DFT results

With ωB97M-V/SMD//B3LYP-D4, we obtain for Int2 (MoO2(OH)-OMoO2OH + H3PO4, Mo–O cleavage, MoO3 cluster model, aq.) (4 further explicit waters, etchant at 1 mol/L, a path on which the metal first binds the new group; at this point: with the bond whole and a new group other than water on the metal) a Mo-O Wiberg bond order (bond to the leaving group) of 0.18, an intrinsic atomic orbital charge on the central Mo of 1.88 e and an intrinsic atomic orbital charge on the leaving O of -0.80 e.

With r²SCAN, we obtain for a Zn atom (neighbours O at 1.94, 1.96 and 2.02 Å; nearest metal Zn at 2.54 Å; 2.83 Å from the defect) at an O vacancy holding one H (charge 0; as H on metal; the missing O was bonded to 2 Ga and 1 Zn; nearest metals Ga at 1.9 Å, Ga at 2.1 Å, Zn at 2.5 Å, Zn at 2.8 Å and Zn at 2.8 Å) in amorphous oxide of Ga and Zn in the atomic ratio 1:5 (remark: a learned potential made the glass; it may ionize in a larger cell; this form is never the stable one in HSE06) a net s spin on the atom (in its PAW sphere) of 0.042 electrons, a net p spin on the atom (in its PAW sphere) of 0.050 electrons and a net d spin on the atom (in its PAW sphere) of 0.020 electrons.

Calculations on the surface reaction CpAl(CH3CH(CH2)CH3)2(ads) → CpAl(CH3CH(CH2)CH3)(ads) + CH3CH(CH2)CH3(ads) on Al/Rh-terminated RhAl(110) with harmonic transition-state theory on rev-vdW-DF2 (remark: this method missed its lab check on barriers; an adsorbate's ring lies on the surface, and has nearly left its metal) yield a log10 of the forward rate constant in s⁻¹ (200 °C) of 7.6, a log10 of the forward rate constant in s⁻¹ (300 °C) of 8.3, a log10 of the forward rate constant in s⁻¹ (400 °C) of 8.9 and a log10 of the backward rate constant in s⁻¹ (300 °C, per site at unit coverages) of 6.3.

Calculations on a random distribution of Ge on the Mo sublattice of molybdenum (space group Im-3m) (mean over directions with stationary atoms, 6.0 defects for every 100 sites of the host lattice) with r2SCAN + Kubo-Greenwood on PBEsol geometries yield a residual resistivity of 45.8 μΩ cm and a residual resistivity per defect concentration of 7.6 μΩ cm per % of sites.